{"compound": "SrAlH5", "space_group": "No. 57", "method": "DFT-r2SCAN", "static dielectric constant": 13.7}
{"compound": "SrCaFe2As2F2", "space_group": "No. 99", "method": "r²SCAN and PBEsol+U", "static dielectric constant": 22.0}
{"compound": "lanthanum magnesium hexaaluminate", "space_group": "No. 186", "experiment": "LaMgAl11O19 (hexagonal, P63/mmc): static permittivity = 13.5", "method": "DFT-r2SCAN", "static dielectric constant": 12.5}
{"compound": "Cs2KRhF6", "space_group": "No. 225", "method": "DFT-r2SCAN", "static dielectric constant": 6.2}